Computed values

Within r2SCAN+D3(BJ), orthorhombic WMoP₂I₂ (space group Pmc2₁, No. 26) (+2% uniaxial strain along [001]) is found to have a largest W–ligand distance in the first coordination shell of 3.060 Å and a mean transverse strain ε_trans of -0.578 %.